Simulation summary

formula; space group; case; method; result
Cu1 Gd2 Rb1 Se4; Cmcm, no. 63; -; DFT-r2SCAN; "shear elastic modulus 27 GPa; E-modulus 68 GPa"
Ag2 Al1 In1 O4; P3̄m1, no. 164; -; DFT-HSE06; calculated bandgap energy 2.08 eV
hexagonal VB₂; -; -; DFT-r2SCAN; "plasma frequency anisotropy ωp,mid/ωp,max along the principal axes 0.85; solar absorptance of a flat surface 37 %; T_vis (daylight, 10 nm thick film) 31 %; −Re(ε)/Im(ε) at a wavelength of 633 nm 0.51; optical reflectivity at a wavelength of 633 nm 60 %; reflectance difference between polarizations at 633 nm 12 points"
Ca1 O4 Sr3; Pm3̄m, no. 221; -; Boltzmann equation in r2SCAN; mean relative phonon linewidth at 300 K (BTE, r2SCAN) 22.40 %
Bi4 O11 Ta2; P1̄, no. 2; -; r2SCANh; formation energy from the elements -2.08 eV atom⁻¹
orthorhombic BiMnO₃; -; (101) surface; r2SCAN+rVV10; E_vac − EF 3.66 eV
Cd1 Cu2 O4; I4₁/a, no. 88; -; r2SCAN+U+rVV10; magnetic moment 0.00 μB/atom
Hg1 S3 Zn2; Cc, no. 9; -; DD-RSH-CAM with spin-orbit coupling; calculated excess of the smallest direct bandgap over the fundamental bandgap at the DD-RSH-CAM level 0.00 eV